Computed values

[r2SCAN on r2SCAN+rVV10 geometries] TiSi2O6 in non-crystalline form, one Xe atom, at one cell's bottleneck, in a ring of 4 Ti, 4 Si and 8 O atoms, centred 1.49 Å from the nearest atom of the undisturbed glass, closest contact Xe to O 2.76 Å (remark: not checked against measurements; a learned potential made the glass; bonds of the glass change; counted from a lower form of the glass): barrier to diffusion (highest point of the easiest path through the glass, relative to the lowest site) = 2.44 eV